{"formula": "gas-phase reaction Se(OiPr)2 + H2O → Se(OH)(OiPr) + iPrOH", "xc": "ωB97M-V//PBE0-D3(BJ)", "remark": "not checked against measurements; the barrier from the reactants' complex may be much higher", "enthalpy of activation at 298 K (one step, relative to separated reactants) [kJ mol⁻¹]": 118.9, "single-step activation free energy from separated reactants at 298 K and 1 bar [kJ mol⁻¹]": 164, "single-step activation free energy from separated reactants at 500 K and 1 bar [kJ mol⁻¹]": 195, "single-step activation free energy from separated reactants at 700 K and 1 bar [kJ mol⁻¹]": 227}
{"formula": "the gas-phase reaction Zn(OtBu)2 + HF → ZnF(OtBu) + tBuOH", "xc": "r2SCAN-D4//PBE0-D3(BJ)", "remark": "not checked against measurements; the saddle lies below the separated products; the reactants first form a complex; the barrier from the reactants' complex may be much higher", "enthalpy of activation at 298 K (one step, relative to separated reactants) [kJ mol⁻¹]": -61.5}
{"formula": "gas-phase reaction Se(OiPr)2 → Se(OH)(OiPr) + propene", "xc": "ωB97M-V//PBE0-D3(BJ)", "remark": "not checked against measurements", "enthalpy of activation at 298 K (one step) [kJ mol⁻¹]": 237.1, "ΔG‡ (298 K, 1 bar), one step [kJ mol⁻¹]": 233, "ΔG‡ (500 K, 1 bar), one step [kJ mol⁻¹]": 231, "ΔG‡ (700 K, 1 bar), one step [kJ mol⁻¹]": 228}
{"formula": "gas-phase reaction Ru(tmm)(CO)2 + HOSiH2OSiH2OH → RuH(OSiH2OSiH2OH)(tmm)(CO)2", "case": "second reactant: a molecular model of a pair of neighbouring silanols; surface modeled: silica; tmm: trimethylenemethane", "xc": "ωB97M-V//ωB97X-D3(BJ)", "remark": "not checked against measurements; a proton relay through the neighboring OH wasn't searched, and can be far lower", "ΔH‡ (298 K, triplet path, vs. separated reactants) [kJ mol⁻¹]": 238.3}
{"formula": "gas-phase ligand exchange Cu(Me-amd) + Si2H6 → CuH + CH3NC(CH3)N(CH3)SiH2SiH3", "case": "Me-amd: N,N'-dimethylacetamidinate", "xc": "PW6B95-D3(BJ)//ωB97X-D3(BJ)", "remark": "not checked against measurements; the saddle lies below the separated products", "singlet TS enthalpy relative to isolated reactants (T = 298 K) [kJ mol⁻¹]": -74.9}
{"formula": "gas-phase reaction TiCp2Me2 + NH3 → TiCpMe2(NH2) + CpH", "xc": "CCSD(T)//PBE0-D3(BJ)", "remark": "not checked against measurements; the barrier from the reactants' complex may be much higher", "enthalpy of activation at 298 K (one step, relative to separated reactants) [kJ mol⁻¹]": 153.5}
{"formula": "gas-phase reaction Se(NMe2)2 + H2O → Se(NMe2)(OH) + HNMe2", "xc": "r2SCAN-D4//ωB97M-V", "remark": "not checked against measurements; the barrier from the reactants' complex may be much higher", "enthalpy of activation at 298 K (one step, relative to separated reactants) [kJ mol⁻¹]": 109.1}
{"formula": "gas-phase reaction Ga(vinyl)Cl2 → GaHCl2 + C2H2", "xc": "ωB97M(2)//PBE0-D3(BJ)", "remark": "not checked against measurements", "enthalpy of activation at 298 K (one step) [kJ mol⁻¹]": 253.6}
{"formula": "gas-phase reaction GeBr4 + H2S → GeBr3(SH) + HBr", "xc": "PBE0-D3(BJ)", "remark": "not checked against measurements; the barrier from the reactants' complex may be much higher", "enthalpy of activation at 298 K (one step, relative to separated reactants) [kJ mol⁻¹]": 109.1, "ΔS^‡ of the elementary step at 298 K and 1 bar, vs. separated reactants [J/(mol K)]": -137}
{"formula": "gas-phase reaction CoCl2(tmeda) + H2 → CoHCl(tmeda) + HCl", "case": "tmeda: tetramethylethylenediamine", "xc": "PBE0-D3(BJ)//ωB97M-V", "remark": "not checked against measurements; the saddle lies below the separated products; oxidative addition wasn't searched", "enthalpy of activation at 298 K (one step, relative to separated reactants) [kJ mol⁻¹]": 103.8}
{"formula": "gas-phase reaction CH3C(CH2)NC(CH3)NCCH2 → CH3C(CH2)NCCH2 + CH2CNH", "xc": "RPBE//PBE0-D3(BJ)", "remark": "the same calculation in ωB97M-V missed its lab check on main-group barriers", "activation enthalpy at 298 K (one step) [kJ mol⁻¹]": 196.3}
{"formula": "insertion channel of the gas-phase SiH2 + SiH(CH3)3 reaction leading to CH3SiH2SiH(CH3)CH3", "xc": "CCSD(T)//ωB97X-D3(BJ)", "remark": "the same calculation in ωB97M-V missed its lab check on activation energies", "singlet TS enthalpy relative to isolated reactants (T = 298 K) [kJ mol⁻¹]": 47.0}
{"formula": "gas-phase reaction IrF3 + H2 → IrHF2 + HF", "xc": "ωB97M(2)//PBE0-D3(BJ)", "remark": "not checked against measurements; oxidative addition wasn't searched", "enthalpy of activation at 298 K (one step, relative to separated reactants) [kJ mol⁻¹]": 12.1}
{"formula": "gas-phase reaction BH2(OtBu) → BH + tBuOH", "xc": "ωB97M(2)//PBE0-D3(BJ)", "remark": "not checked against measurements; the saddle lies below the separated products", "enthalpy of activation at 298 K (one step) [kJ mol⁻¹]": 452.9}
{"formula": "vapor-phase conversion of TiI4 and SiH(CH3)3 into TiHI3 and SiI(CH3)3 by exchange of ligands", "xc": "PBE0-D3(BJ)//ωB97X-D3(BJ)", "remark": "not checked against measurements", "singlet TS enthalpy relative to isolated reactants (T = 298 K) [kJ mol⁻¹]": 73.6}
{"formula": "the gas-phase reaction Ta(NtBu)(OtBu)3 → Ta(NtBu)(OH)(OtBu)2 + Me2C=CH2", "xc": "PBE0-D3(BJ)", "remark": "not checked against measurements", "enthalpy of activation at 298 K (one step) [kJ mol⁻¹]": 231.0, "molar entropy of activation for one step at 298 K and 1 bar [J/(mol K)]": 26}
{"formula": "gas-phase reaction SiI2(CH3)2 → SiI2CH2 + CH4", "xc": "RPBE//PBE0-D3(BJ)", "remark": "the same calculation in ωB97M-V missed its lab check on main-group barriers", "activation enthalpy at 298 K (one step) [kJ mol⁻¹]": 347.9}
{"formula": "the gas-phase reaction Mg(NEtMe)2 → MgH(NEtMe) + MeN=CHMe", "xc": "PBE0-D3(BJ)", "remark": "not checked against measurements; the saddle lies below the separated products", "enthalpy of activation at 298 K (one step) [kJ mol⁻¹]": 116.7, "molar entropy of activation for one step at 298 K and 1 bar [J/(mol K)]": 0}
{"formula": "the gas-phase abstraction Ir(MeCp)(cod) + CH3 → Ir(cyclo[C(CH2)CHCHCHCH])(cod) + CH4", "case": "cod: 1,5-cyclooctadiene", "xc": "PBE0-D3(BJ)//ωB97X-D3(BJ)", "remark": "the same calculation in ωB97M-V missed its lab check on activation energies", "Δ‡H at 298 K (doublet PES, referenced to separated reactants) [kJ mol⁻¹]": 27.7}
{"formula": "gas-phase reaction MoOF4 + Si(OCH3)(OSiH3)3 → MoO(OSi(OSiH3)3)F3 + CH3F", "case": "second reactant: a molecular model of a methoxy group; surface modeled: silica", "xc": "r2SCAN-D4//ωB97X-D3(BJ)", "remark": "not checked against measurements", "singlet TS enthalpy relative to isolated reactants (T = 298 K) [kJ mol⁻¹]": 173.9}
{"formula": "MoCl4 + HI → MoCl3I + HCl (gas-phase protonolysis)", "xc": "PW6B95-D3(BJ)//ωB97X-D3(BJ)", "remark": "the same calculation in ωB97M-V missed its lab check on activation energies", "ΔH‡ (298 K, triplet path, vs. separated reactants) [kJ mol⁻¹]": 50.9}
{"formula": "gas-phase reaction Bi(OEt)3 → BiH(OEt)2 + MeCHO", "xc": "r2SCAN-D4//PBE0-D3(BJ)", "remark": "not checked against measurements", "enthalpy of activation at 298 K (one step) [kJ mol⁻¹]": 135.9}
{"formula": "the gas-phase reaction Se(OMe)2 + H2O → Se(OH)(OMe) + MeOH", "xc": "r2SCAN-D4//PBE0-D3(BJ)", "remark": "not checked against measurements; the barrier from the reactants' complex may be much higher", "enthalpy of activation at 298 K (one step, relative to separated reactants) [kJ mol⁻¹]": 92.9}
{"formula": "gas-phase reaction SiH3(NsBu2) + HF → SiH2F(NsBu2) + H2", "xc": "r2SCAN-D4//PBE0-D3(BJ)", "remark": "not checked against measurements; the barrier from the reactants' complex may be much higher", "enthalpy of activation at 298 K (one step, relative to separated reactants) [kJ mol⁻¹]": 90.0}